Computed values

near-interface trivalent germanium (two Ge back bonds, one O back bond), GeO2 on Ge(001), 0.9 Å into the Ge from interface 1, total charge 0, reaction: Ge-H + H2O → Ge-OH + H2 | r2SCAN+rVV10 (remark: one path at one site in one model; an end point may not be fully relaxed; the path dips below its start; the products have a lower arrangement; not checked against measurements) | reaction energy: 0.36 eV
rhombohedral AlF3, Mo dopant on an Al site (MoAl) | DD-RSH-CAM | zero-phonon line for electron capture in charge state +1: 8.38 eV | reorganisation energy λ for electron capture by a centre of charge +1: 1.59 eV | average phonon energy ⟨ħω⟩ for electron trapping at a defect of charge +1: 95 meV | lower bound to the Huang-Rhys S factor for electron capture at a centre in charge state +1: 16.8 | classical barrier height Eb for radiationless electron capture at defect charge +1: 7.23 eV | PL band maximum ħω_max for radiative capture of a CBM electron in charge state +1: 6.79 eV
amorphous HfO2 with 6.7×10¹⁴ OH/cm², reaction SiPh(OMe)3 → SiPh(OMe)2* + OMe* (SiPh(OMe)3 = trimethoxy(phenyl)silane), 1.19 nm² cell, gas at 10 Pa | transition-state theory on r2SCAN+rVV10 (remark: this method missed its lab check on sticking probabilities; a lower path may exist; a proton moves first, over the path's highest saddle; includes a surface proton's move; one patch of a glass that a learned potential made; other bonds change too) | log₁₀ of the Arrhenius prefactor for the surface reaction starting from the adsorbed state, in s⁻¹, at 250 °C: 12.9 | log k (base 10, k in s⁻¹) for the surface reaction from the adsorbed state at 250 °C: 12.5
interstitial H near the SiO2/Si(110) interface, 0.2 Å into the Si from interface 1, bonded to 1 Si at charge +1, bonded to 1 Si at charge -1 | HISS (remark: one site in one model; shallow levels aren't counted; its depth differs with its charge) | q(EF = E_VBM), Si: 1 e | equilibrium defect charge for the Fermi level at EC of Si: -1 e